First-principles data

Crystal	Symmetry	Functional	Electron band mass [m₀]
SbAlBr6	C2/m	vdW-DF-C09	1.45